Computed values

[HISS] Nb5CoRu5Pt intermetallic in #44 (remark: doubtful: it includes the strain energy of another functional's geometry): energy of mixing from Nb5Ru6Pt and Nb5Co6Pt in the Immm structure = -10.68 meV/atom
[OFR2] Nb5Co4Ru2Pt intermetallic in #44 (remark: doubtful: it includes the strain energy of another functional's geometry): energy of mixing from Nb5Ru6Pt and Nb5Co6Pt in the Immm structure = -7.776 meV/atom